Computed values

Σ59 (7-13)[11-2] symmetric tilt grain boundary in fcc Cu; LAK + Landauer transport (remark: the same calculation in r2SCAN missed its lab check); Sharvin-corrected specific resistance 0.156 fΩ m²; mean electron reflection probability 15.2 %; Landauer conductance per unit area 0.9715 ×10¹⁵ S/m²
Σ85 (13 1 0)[001] symmetric tilt grain boundary in bcc Mo; r2SCAN + Landauer transport (remark: this method missed its lab check; may not be converged); Sharvin-corrected specific resistance 0.286 fΩ m²; mean electron reflection probability 26.1 %; Landauer conductance per unit area 0.9132 ×10¹⁵ S/m²
Σ11(332)[1-10] symmetric tilt GB in fcc Rh; LAK + Landauer transport (remark: the same calculation in r2SCAN missed its lab check); Sharvin-corrected specific resistance 0.312 fΩ m²; mean electron reflection probability 41.3 %; Landauer conductance per unit area 1.322 ×10¹⁵ S/m²
Σ11 (441)/(-2-25)[1-10] asymmetric tilt grain boundary in bcc W; r2SCAN + Landauer transport (remark: this method missed its lab check; may not be converged); Sharvin-corrected specific resistance 1.81 fΩ m²; average probability that an electron coming from the (441) grain is reflected 59.4 %; average probability that an electron coming from the (-2-25) grain is reflected 60.9 %; Landauer conductance per unit area 0.3312 ×10¹⁵ S/m²
asymmetric 38.8° grain boundary (-8 -11 10)/(16 -5 -2) (Σ95) in fcc Ir; LAK + Landauer transport (remark: the same calculation in r2SCAN missed its lab check); Sharvin-corrected specific resistance 0.692 fΩ m²; average probability that an electron coming from the (-8 -11 10) grain is reflected 55.8 %; average probability that an electron coming from the (16 -5 -2) grain is reflected 58.7 %; Landauer conductance per unit area 0.8273 ×10¹⁵ S/m²
(32-51) twin boundary in WC-type WC; PBEsol + SOC + Landauer transport (remark: the same calculation in r2SCAN missed its lab check on pure metals' clean boundaries; a lower structure may exist); Sharvin-corrected specific resistance 9.84 fΩ m²; mean electron reflection probability 73.0 %; Landauer conductance per unit area 0.07411 ×10¹⁵ S/m²
Cu/HfN/Cu via interface, fcc Cu(111) on both sides, with 4 atomic planes of rock-salt HfN(001), bottom layer first, surface-cell ratio 15:8:15, strain ≤ 1.8%, close-packed directions parallel, both leads aligned; r2SCAN + Landauer transport (remark: this method missed its lab check on sharp joins of pure metals; an idealized interface); Sharvin-corrected specific resistance 3.19 fΩ m²; mean electron reflection probability 78.1 %; Landauer conductance per unit area 0.2445 ×10¹⁵ S/m²
Σ51 (551)[1-10] symmetric tilt grain boundary in CsCl-type NiAl; PBEsol + Landauer transport (remark: the same calculation in r2SCAN missed its lab check on pure metals' clean boundaries; may depend on the cell's size); Sharvin-corrected specific resistance 0.451 fΩ m²; mean electron reflection probability 32.0 %; Landauer conductance per unit area 0.7094 ×10¹⁵ S/m²
complex stacking fault on (1 1 1) with displacement vector 1/6[1 1 -2] in L12 Al3Li; PBEsol + Landauer transport (remark: the same calculation in r2SCAN missed its lab check on pure metals' clean boundaries); Sharvin-corrected specific resistance 0.327 fΩ m²; mean electron reflection probability 23.1 %; Landauer conductance per unit area 0.7071 ×10¹⁵ S/m²
the bcc Mo(110) / Sc-terminated CrB-type ScSi(010) junction, listed from the bottom up, matched at 12:6 surface cells, strained by up to 1.7%, close-packed rows parallel; PBEsol + Landauer transport (remark: the same calculation in r2SCAN missed its lab check on sharp joins of pure metals; an idealized interface); Sharvin-corrected specific resistance 2.91 fΩ m²; mean electron reflection probability for incidence from the lower Mo 82.3 %; mean electron reflection probability for incidence from the upper ScSi 38.6 %; Landauer conductance per unit area 0.2076 ×10¹⁵ S/m²
Σ99 (771)[1-10] symmetric tilt grain boundary in fcc Ag; LAK + Landauer transport (remark: the same calculation in r2SCAN missed its lab check; a lower structure may exist; may depend on the cell's size; the boundary changed form in its last relaxation); Sharvin-corrected specific resistance 0.157 fΩ m²; mean electron reflection probability 12.5 %; Landauer conductance per unit area 0.7935 ×10¹⁵ S/m²
Σ3 (111)[1-10] symmetric tilt grain boundary in rock-salt TiC; PBEsol + Landauer transport (remark: the same calculation in r2SCAN missed its lab check on pure metals' clean boundaries); Sharvin-corrected specific resistance 5.07 fΩ m²; mean electron reflection probability 62.6 %; Landauer conductance per unit area 0.1234 ×10¹⁵ S/m²
rock-salt ZrN(001) / bcc Mo(110) junction, stacking from bottom to top, 4:6 coincidence cell, strain ≤ 1.5%, close-packed rows rotated by 11° from one crystal to the next; r2SCAN + Landauer transport (remark: this method missed its lab check on sharp joins of pure metals; an idealized interface); Sharvin-corrected specific resistance 1.86 fΩ m²; mean electron reflectivity (incidence from the lower ZrN) 65.7 %; mean electron reflection probability for incidence from the upper Mo 68.9 %; Landauer conductance per unit area 0.3624 ×10¹⁵ S/m²
Σ51 (551)[1-10] symmetric tilt grain boundary in CsCl-type RuAl; r2SCAN + Landauer transport (remark: this method missed its lab check on pure metals' clean boundaries); Sharvin-corrected specific resistance 0.516 fΩ m²; mean electron reflection probability 41.4 %; Landauer conductance per unit area 0.8026 ×10¹⁵ S/m²
a fault with a vector of about [0.44 -0.38 0.5], which began as the Al-rich antiphase boundary on (2 1 0) with displacement vector 1/2[1 -1 1] in CsCl-type RhAl; PBEsol + Landauer transport (remark: the same calculation in r2SCAN missed its lab check on pure metals' clean boundaries; it slid to another displacement vector as it relaxed); Sharvin-corrected specific resistance 1.69 fΩ m²; mean electron reflection probability 43.0 %; Landauer conductance per unit area 0.2551 ×10¹⁵ S/m²
C54 TiSi2 (130) twin boundary, a < b < c setting; r2SCAN + Landauer transport (remark: this method missed its lab check on pure metals' clean boundaries); Sharvin-corrected specific resistance 2.01 fΩ m²; mean electron reflection probability 55.7 %; Landauer conductance per unit area 0.2768 ×10¹⁵ S/m²